Computed values

With RPBE, we obtain for a PtZnGe(1 1 1) slab [F-43m] (remark: on the Ge side of (111), next to Ge, at a higher saddle than the lowest, with the bond at 1.45 Å) a transition-state energy E_TS for dissociative adsorption of O2 with the RPBE functional of -0.26 eV.